Computed values

Q: What does HSE06+D3 give for a two-dimensional crystal of Sn2HfS6 [P-31m, trigonal] (1 monolayer)?
A: The mean distance to the closest neighbouring atom is 2.557 angstrom, the out-of-plane distance between the outermost atoms is 2.902 angstrom and the unit-cell parameter a is 6.323 angstrom.

Task: estimate the AM05 result for Zn2MgTe3(110) surface [C222_1, orthorhombic] (17.7 Å thick film).
Answer: ionization potential (IP) 5.51 eV

Task: estimate the DFT-LDA result for Ca substituting for Mg (4-fold site) in Mg6YAg4 [P-6m2] (1 in 18).
Answer: DOS near EF (about ±0.4 eV) 0.463 states/eV per atom

Q: What does DFT (PBEsol) give for bismuth substituting for antimony in SnAuSb [F-43m, cubic] (site fraction 1/8)?
A: The DOS near EF (about ±0.4 eV) is 0.380 states/eV per atom.

Task: estimate the MACE-MPA-0 (machine-learned potential) result for MnCrVGe [F-43m, cubic].
Answer: VRH shear modulus G 71.74 GPa, polycrystalline Young's modulus (Hill) 189.1 GPa, c11 256.5 GPa, c12 131.0 GPa, c44 78.42 GPa and ν_VRH 0.318

Q: What does HSE03 give for Ba2Ti2O5 [P4/mmm]?
A: The DOS near EF (about ±0.4 eV) is 0.309 states/eV per atom.

Q: What does DFT (PBEsol) give for the neutral nitrogen vacancy (site 2 of 3) in NbLaSr2N4 [Pmn2_1, orthorhombic] (supercell of 32 atoms) (remark: doubtful: the moment doesn't fit the electron count, so bands are partly filled on this k-mesh)?
A: The net μ_spin per cell is 0.851 Bohr magnetons and the maximum local spin moment is 0.049 Bohr magnetons.

Q: What does r2SCAN meta-GGA give for the (11-20) surface of CdIn4Sb4S [R3m] (9.1 Å film)?
A: The surface energy γ is 0.38 J m⁻².

Q: What does r2SCAN+rVV10 give for Pt substituting for Ni (next to 10 Cu and 2 Ni) in Ni5Cu7 [C2/m] (1 in 15) (remark: doubtful: it includes the strain energy of another functional's geometry)?
A: The energy of substitution is -0.57 eV.

Task: estimate the optB88-vdW result for MoZnN2(11-20) surface [P6_3mc, hexagonal] (4.3 Å thick film) (remark: doubtful: it includes the strain energy of another functional's geometry).
Answer: surface energy γ 2.03 J m⁻²

Task: estimate the vdW-DF-cx result for Pd2Zn3Al2 [C2/m].
Answer: minimum optical phonon frequency ω_min at the Γ point (imaginary modes negative) 108.3 cm-1

Task: estimate the MACE-MPA-0 (machine-learned potential) result for PdCoTi2 [P4/mmm, tetragonal].
Answer: cell volume per atom 14.4 Å³ per atom